Calculated properties

transition-state theory on HSE06-D3(BJ)//r2SCAN+rVV10 predicts that the reaction SiCl4 → SiCl3* + Cl* on bare Si(100) slab with buckled Si–Si dimers in p(2×2) periodicity (1.18 nm² cell, gas at 10 Pa) (remark: r2SCAN+rVV10 missed its lab check on sticking probabilities; a lower path may exist; the path was followed in a higher electronic state; with estimated vibrations) has a Arrhenius activation energy of the reaction from the adsorbed state (250 °C) of 0.39 eV, a log10 of the rate constant of the reaction from the adsorbed state in s⁻¹ (250 °C) of 8.9, a log10 of the reverse rate constant in s⁻¹ (250 °C) of -9.9 and a log10 of the reaction probability per collision (250 °C) of -1.8.
r2SCAN with spin–orbit coupling predicts that Ti2Cd (space group I4/mmm) (r2SCAN structure) has a mean Fermi velocity of 4.22 ×10⁵ m/s.
RPBE on rescaled r2SCAN geometries gives a free-standing 0.61 nm diameter [110] nanowire of ZrN (space group Fm-3m) (8 atoms per repeat, as Zr4N4) a largest atomic magnetic moment of 0.37 μB, a lowest atomic magnetic moment (negative if opposed to the largest) of -0.37 μB and a net sum of the atomic magnetic moments (per 8-atom cell) of 0.00 μB.
r2SCAN+rVV10 predicts that a (0001)-cut slab of B4 (wurtzite, P63mc) AlN with 10 cationic layers and vacuum on both sides (bare) (remark: not checked against measurements) has a mean bond length in cation layer 7 (counted from the polarization's positive face) of 1.882 Å, a mean bond length in cation layer 8 (counted from the polarization's positive face) of 1.881 Å, a mean bond length in cation layer 9 (counted from the polarization's positive face) of 1.871 Å and a mean bond length in cation layer 10 (counted from the polarization's positive face) of 1.842 Å.